First-principles data

ZnMnS2 (space group P-4m2), temperature: 300; Boltzmann equation in the hybrid HSE06; mean relative phonon linewidth at 300 K (BTE, HSE06): 1.81 %; coherence (tunnelling) conductivity normalised to total κL at 300 K (HSE06 + BTE): 0.35 %